Task: estimate the PBE+D3(BJ) result for Ag2HgSn in F-43m.
Answer: density of states within about 0.2 eV of the Fermi energy 0.400 states/eV per atom and mean carrier speed at the Fermi energy 10.16 10⁵ m/s

Q: What does rev-vdW-DF2 give for Ti2Ag in I4/mmm?
A: The density of states within about 0.2 eV of the Fermi energy is 0.750 states/eV per atom and the mean carrier speed at the Fermi energy is 3.243 10⁵ m/s.

Q: What does AM05 give for S in Pm-3m (+1.5% uniaxial strain along [111], other dimensions held)?
A: The density of states within about 0.2 eV of the Fermi energy is 0.453 states/eV per atom and the mean carrier speed at the Fermi energy is 14.99 10⁵ m/s.

Q: What does PW91 give for TiGeSi in Fdd2 (+2.4% shear strain between [100] and [001])?
A: The density of states within about 0.2 eV of the Fermi energy is 0.348 states/eV per atom.